LO phonon: calculated and measured

cubic CeO2: expt.: 597 cm⁻¹ (F1u mode); 585 cm⁻¹ (fluorite) | calculated: RPBE 494 cm⁻¹; HSE06 hybrid DFT 587 cm⁻¹; DFT-LDA 545 cm⁻¹; PBE0 589 cm⁻¹; GGA-PBE 509 cm⁻¹; r2SCAN meta-GGA 541 cm⁻¹; BLYP 490 cm⁻¹; GGA-PBEsol 531 cm⁻¹
zinc-blende AlAs (F-43m): expt.: 404 cm⁻¹ (300 K); 50 meV, or 403 cm⁻¹ (298 K); 49.78 meV, or 401.5 cm⁻¹ | calculated: DFT-LDA 395 cm⁻¹; r²SCAN+rVV10 401 cm⁻¹; RPBE 376 cm⁻¹; revPBE+D3 403 cm⁻¹; GGA-PBEsol 389 cm⁻¹; PBE0 404 cm⁻¹; GGA-PBE 381 cm⁻¹; HSE06 hybrid DFT 402 cm⁻¹
B1 LiCl: expt.: 398 cm⁻¹ (NaCl type, infrared reflectivity oscillator fit) | calculated: PBE0 397 cm⁻¹; revPBE+D3 421 cm⁻¹; HSE06 hybrid DFT 396 cm⁻¹; r2SCAN meta-GGA 400 cm⁻¹; HSE06+D3 423 cm⁻¹; DFT-LDA 412 cm⁻¹; GGA-PBEsol 400 cm⁻¹; GGA-PBE 383 cm⁻¹
cubic BaF2: expt.: 319 cm⁻¹ (fluorite); 331 cm⁻¹ (fluorite, 298 K); 326 cm⁻¹ (fluorite, 298 K); 334 cm⁻¹ (fluorite, far-IR reflectance) | calculated: BLYP 317 cm⁻¹; DFT-LDA 353 cm⁻¹; GGA-PBE 323 cm⁻¹; HSE06 hybrid DFT 336 cm⁻¹; PBE0 337 cm⁻¹; B3LYP 330 cm⁻¹; GGA-PBEsol 337 cm⁻¹; r2SCAN meta-GGA 340 cm⁻¹
CaF2 (Fm-3m): expt.: 474 cm⁻¹ (fluorite, 300 K) | calculated: GGA-PBEsol 465 cm⁻¹; PBE0 469 cm⁻¹; HSE06 hybrid DFT 469 cm⁻¹; r2SCAN meta-GGA 471 cm⁻¹; revPBE+D3 454 cm⁻¹; GGA-PBE 448 cm⁻¹; revPBE 434 cm⁻¹; RPBE 430 cm⁻¹
rock-salt KBr (Fm-3m): expt.: 163 cm⁻¹ (at 77 or 295 K) | calculated: HSE06 hybrid DFT 156 cm⁻¹; GGA-PBEsol 159 cm⁻¹; GGA-PBE 151 cm⁻¹; DFT-LDA 172 cm⁻¹; r2SCAN meta-GGA 163 cm⁻¹; PBE0 157 cm⁻¹; r²SCAN+rVV10 167 cm⁻¹; revPBE 141 cm⁻¹
rock-salt CoO (Fm-3m): expt.: 552 cm⁻¹ (rock-salt, 298 K, IR reflectance) | calculated: HSE06 hybrid DFT 574 cm⁻¹; HSEsol 584 cm⁻¹; r²SCAN+U, with HSE06's ε∞ 580 cm⁻¹; PBE0 576 cm⁻¹; PBEsol+U, on the crystal relaxed again in that 530 cm⁻¹; PBEsol+U, on the crystal relaxed again in that, with a U of 3.32 eV on Co 530 cm⁻¹; B3LYP 549 cm⁻¹
ZnTe (F-43m): expt.: 200 cm⁻¹; 25.5 meV, or 206 cm⁻¹ (300 K); 205 cm⁻¹ (zincblende) | calculated: PBE0 206 cm⁻¹; GGA-PBEsol 204 cm⁻¹; GGA-PBE 194 cm⁻¹; PBE+D3 205 cm⁻¹; r2SCAN meta-GGA 203 cm⁻¹; HSE06 hybrid DFT 204 cm⁻¹; HSEsol 210 cm⁻¹; DFT-LDA 210 cm⁻¹
zinc-blende GaAs (F-43m): expt.: 292 cm⁻¹ (298 K, low electron density limit, Raman scattering) | calculated: DFT-LDA 286 cm⁻¹; r²SCAN+rVV10 290 cm⁻¹; r2SCAN meta-GGA 287 cm⁻¹; PBE0 293 cm⁻¹; HSE06+D3 303 cm⁻¹; HSEsol 297 cm⁻¹; HSE06 hybrid DFT 291 cm⁻¹; GGA-PBEsol 280 cm⁻¹
cubic ZrO2: expt.: 680 cm⁻¹ (fluorite) | calculated: HSE06 hybrid DFT 683 cm⁻¹; HSEsol 693 cm⁻¹; GGA-PBEsol 649 cm⁻¹; RPBE 621 cm⁻¹; GGA-PBE 633 cm⁻¹; r2SCAN meta-GGA 665 cm⁻¹; HSE06+D3 698 cm⁻¹; revPBE+D3 649 cm⁻¹
γ-CuI (F-43m): expt.: 147 cm⁻¹ (zinc blende, 190 K, Raman); 151 cm⁻¹ (zincblende, 40 K); 18.6 meV, or 150 cm⁻¹ | calculated: B3LYP 128 cm⁻¹; HSEsol 152 cm⁻¹; GGA-PBE 138 cm⁻¹; r²SCAN+D4 149 cm⁻¹; GGA-PBEsol 156 cm⁻¹; r2SCAN meta-GGA 144 cm⁻¹; PBE0 142 cm⁻¹; r²SCAN+rVV10 150 cm⁻¹
B1 NaBr: expt.: 26.2 meV, or 211 cm⁻¹ (300 K); 209 cm⁻¹ (infrared reflectivity oscillator fit); 201 cm⁻¹ (at 77 or 295 K) | calculated: revPBE+D3 216 cm⁻¹; GGA-PBEsol 203 cm⁻¹; RPBE 185 cm⁻¹; PBE0 202 cm⁻¹; r²SCANh 208 cm⁻¹; r2SCAN meta-GGA 207 cm⁻¹; GGA-PBE 195 cm⁻¹; DFT-LDA 215 cm⁻¹